First-principles data

Calculations on a surface C atom (bonded to 3 H, and to Si of the adsorbate; 2.0 Å below the adsorbate-free surface's top heavy atom) beside reacted SiF2 (turned into CH3F2Si (with CH3 from the slab, on Si)) on α-cristobalite SiO2(101) with 2.4 OSiMe3 and 2.4 OH per nm² (coverage 0.61 per nm²) with HSE06 ΔSCF on r²SCAN+rVV10 geometries (remark: its lab check passed, but had no case like this; one of several forms of this termination; other products may be lower) yield a binding energy Eb of the carbon 1s level with respect to the vacuum level of the surface without adsorbates (calibrated to one measured line) of 289.02 eV.
With binary-encounter-Bethe (BEB) theory on G0W0 levels//ωB97X-D3(BJ), we obtain for gaseous Sn(nBu)Cl2 (name: butyldichlorotin) (remark: not checked against measurements) an E(σ_max) for electron-impact ionization of 67 eV.
Calculations on the ALD surface step Si2H6* + Cl* → SiH3SiH2* + HCl* on Ru(0001) with 5.9 nm⁻² of preadsorbed Cl (1.02 nm² cell) with optB88-vdW//rev-vdW-DF2 (remark: the same calculation in rev-vdW-DF2 missed its lab check on clean surfaces' barriers; an adsorbate has partly split; it may split as it lands; the barrier may be too high, as the path starts above the reactants' lowest state; a lower path, on which other bonds change too, may exist; the barrier may be too low, as DFT didn't follow the whole path) yield an activation energy relative to the separately adsorbed reactants of 1.83 eV.
Calculations on an In atom (bonded to 5 O; 2.98 Å from the defect) at an O vacancy (charge 0; the missing O was bonded to 4 Zn; nearest metals Zn at 1.6 Å, Zn at 1.7 Å, Zn at 1.8 Å, Zn at 2.5 Å and In at 3.0 Å) in amorphous In-Zn oxide (In:Zn = 1:5) with HSE06 on r²SCAN geometries (remark: such values missed their lab check, which had only other elements; a learned potential made the glass; it may ionize in a larger cell) yield a C_Q(¹¹⁵In) of -276 MHz.
Calculations on the Mg_{Hf}–C_{O} pair in monoclinic hafnium(IV) oxide (P21/c, no. 14) (charge +1, spin 1/2, on the O site with 3 Hf at a mean 2.08 Å, about C1 symmetry, nucleus: O with 1 C at 1.43 Å, 2 Hf at 2.19 to 2.21 Å and 1 Mg at 2.46 Å, 1.43 Å from the atom with the most spin) with r²SCAN on HSE06 geometries (remark: in a test radical the isotropic part was over 25% off the all-electron value) yield a ¹⁷O A_iso of -21.6 MHz and an axial component of the ¹⁷O hyperfine tensor, (A∥ − A_iso)/2 of -16.3 MHz.
With r²SCAN ΔSCF on HSE06 geometries, we obtain for an added O atom (bonded to 1 O at 1.45 Å, 1 Ga at 1.87 Å and 1 In at 2.29 Å; 5.3 Å into the amorphous InGaZnO4 from the interface) at interstitial O (charge 0; 5.3 Å into the amorphous InGaZnO4 from the interface) in a stack of non-crystalline Al2O3 layer over a non-crystalline InGaZnO4 underlayer (remark: atoms' shifts narrowly missed their lab check; one small model of the interface; includes a wider rearrangement of the stack) an O 1s binding energy shift relative to the average inside the defect-free amorphous InGaZnO4 of 1.67 eV.
Calculations on an adlayer of NiCp on Ni/Si-terminated NiSi(010) (axes b < a < c) (1.73 nm² cell) with r²SCAN+rVV10//rev-vdW-DF2 (remark: not checked against measurements; the surface itself rearranges; a forced packing, past saturation) yield a ΔEf per adsorbate at 4.0 nm^-2 vs. Ni(s), CH4(g), H2(g), mean of 5.55 eV.
With ωB97M-V/SMD//B3LYP-D4, we obtain for HF2⁻-induced splitting of GeH2F-SiH3 (SiGe model cluster) at its Ge–Si bond under aqueous conditions (3 further explicit waters, etchant at 1 mol/L, associative path) (remark: this method missed its lab check; in ωB97M-V/SMD it lies below a neighboring minimum, so is no barrier from that side) a G(TS3) − G(separated reactants) at 25 °C for forming the Ge–F bond with 2 H transfers of 145.4 kJ/mol.
With r²SCAN ΔSCF, we obtain for the nearest metal to an H on metal at an O vacancy holding one H (charge -1; with two electrons trapped on metals) in amorphous indium gallium zinc oxide with an atomic ratio of In:Ga:Zn = 2:1:2 (remark: not checked against measurements; a learned potential made the glass; most sites may ionize in a larger cell; some sites aren't minima in HSE06; some sites include a lasting rearrangement of the glass; most sites are probably less stable than at charge +1) a 1-standard-deviation spread of the In 3d XPS chemical shift over the 10 sites at which that atom is indium of 0.18 eV.
With LDA, we obtain for ZnO (wurtzite), Y content 12.5% of cation sites, compensating cation vacancies 6.25% of cation sites (stress-free, one quasi-random Zn39Y6O48 cell) (remark: not checked against measurements) a unit-cell edge length a of 3.210 Å and a lattice parameter c of 5.175 Å.
Calculations on the etch step COF2(g) → COF (on 1 P) + F (on 1 Ga) (COF2 breaking its C-F bond) on pristine GaP(110) surface (1.25 nm² cell) with rev-vdW-DF2//r²SCAN+rVV10 (remark: not checked against measurements) yield a reaction energy ΔEr from the isolated reactants to the product of -1.19 eV.
Calculations on the loss of one F atom from adsorbed PtF5 to the Pt(111) surface, leaving PtF4* and F* with harmonic transition-state theory on r²SCAN+rVV10//rev-vdW-DF2 (remark: the same calculation in rev-vdW-DF2 missed its lab check on barriers) yield a log10 of the forward rate coefficient in s⁻¹ at 200 °C of 6.8, a log10 of the forward rate coefficient in s⁻¹ at 300 °C of 7.9, a log10 of the forward rate coefficient in s⁻¹ at 400 °C of 8.6 and a log10 of the reverse rate coefficient in s⁻¹ per surface site at 300 °C, for unit coverages of the reacting species of 2.6.